Computed values

formula, symmetry, system, functional, remark, result
LiOsSnTa, "F-43m, no. 216", -, PBEsol, -, calculated density 13.25 g/cm^3; average nearest-neighbor distance ⟨d_NN⟩ 2.724 Å; unit-cell edge length a 6.292 Å; Ta-site bond length averaged over the 8 nearest neighbours 2.724 Å
Si2SO3, P1, P1 order with 42% unlike pairs, HSE06, -, calculated density 2.232 g/cm^3; average nearest-neighbor distance ⟨d_NN⟩ 1.698 Å; unit-cell edge length a 4.903 Å; lattice constant b 5.275 Å; c 9.295 Å
Cr₄GaMg, "P4/nmm, no. 129", -, r2SCAN, "not the ground state; doubtful: the cells may be in different spin or electronic states, so their differences needn't come from the stated change", calculated density 6.002 g/cm^3; average nearest-neighbor distance ⟨d_NN⟩ 2.529 Å; unit-cell edge length a 3.027 Å; c 18.24 Å; Mg-site bond length averaged over the 14 nearest neighbours 2.919 Å
AlCoMnRh, "P4₂/mmc, no. 131", -, PBEsol, -, calculated density 8.252 g/cm^3; average nearest-neighbor distance ⟨d_NN⟩ 2.516 Å
Ta₄V₅, "I4/mmm, no. 139", -, r2SCAN, -, calculated density 11.68 g/cm^3; average nearest-neighbor distance ⟨d_NN⟩ 2.637 Å; unit-cell edge length a 9.448 Å; c 3.117 Å; V-site bond length averaged over the 8 nearest neighbours 2.685 Å
Ge₂O₃Sn, "P2₁/m, no. 11", -, r2SCAN+rVV10, -, calculated density 5.636 g/cm^3; average nearest-neighbor distance ⟨d_NN⟩ 2.001 Å; unit-cell edge length a 4.080 Å; lattice constant b 3.306 Å; c 13.63 Å; lattice angle β of the conventional cell 90.97 degrees
In₃MgRh₄, "Cmmm, no. 65", -, r2SCAN, -, calculated density 10.07 g/cm^3; average nearest-neighbor distance ⟨d_NN⟩ 2.742 Å; unit-cell edge length a 6.352 Å; lattice constant b 12.69 Å; c 3.192 Å; In-site bond length averaged over the 8 nearest neighbours 2.754 Å
N₂O₈SnSr, "C2/m, no. 12", -, HSE06, -, calculated density 4.281 g/cm^3; average nearest-neighbor distance ⟨d_NN⟩ 1.513 Å; unit-cell edge length a 7.632 Å; lattice constant b 4.893 Å; c 7.566 Å; lattice angle β of the conventional cell 95.77 degrees
CaNi4Ga3, R-3m, -, r2SCAN, -, calculated density 6.828 g/cm^3; average nearest-neighbor distance ⟨d_NN⟩ 2.434 Å; unit-cell edge length a 4.027 Å; c 25.14 Å; Ca-site bond length averaged over the 14 nearest neighbours 3.168 Å
Cd₂Ge₃, "C2/m, no. 12", -, PBEsol, -, calculated density 7.258 g/cm^3; average nearest-neighbor distance ⟨d_NN⟩ 2.730 Å; unit-cell edge length a 5.990 Å; lattice constant b 5.060 Å; c 6.688 Å; lattice angle β of the conventional cell 92.20 degrees
C₂H₃P, "Cmc2₁, no. 36", -, HSE06+D3, -, calculated density 1.117 g/cm^3; average nearest-neighbor distance ⟨d_NN⟩ 1.227 Å; c 9.119 Å; average P-site bond length (first coordination sphere) 1.538 Å
AgF₆Pt, "P-31c, no. 163", -, r2SCAN, -, calculated density 6.416 g/cm^3; average nearest-neighbor distance ⟨d_NN⟩ 1.978 Å; unit-cell edge length a 5.038 Å; c 9.818 Å; shortest Pt nearest-neighbor distance 1.936 Å
Zr3Ir2Si4, C2/m, -, r2SCAN, -, calculated density 8.626 g/cm^3; average nearest-neighbor distance ⟨d_NN⟩ 2.487 Å; unit-cell edge length a 10.33 Å; lattice constant b 3.973 Å; c 7.688 Å; lattice angle β of the conventional cell 109.9 degrees
PSe₂V₂, "R-3m, no. 166", -, rev-vdW-DF2, -, calculated density 5.521 g/cm^3; average nearest-neighbor distance ⟨d_NN⟩ 2.416 Å; unit-cell edge length a 3.414 Å; c 25.99 Å; V-site bond length averaged over the 6 nearest neighbours 2.437 Å
Cd₁₂V, "Im-3, no. 204", -, PBEsol, -, calculated density 8.512 g/cm^3; average nearest-neighbor distance ⟨d_NN⟩ 2.943 Å; unit-cell edge length a 8.174 Å; Cd-site bond length averaged over the 11 nearest neighbours 3.056 Å
Ba₂IrS₆Sr, "Fm-3m, no. 225", -, r2SCAN, -, calculated density 4.722 g/cm^3; average nearest-neighbor distance ⟨d_NN⟩ 2.628 Å; unit-cell edge length a 10.17 Å; average S-site bond length (first coordination sphere) 2.333 Å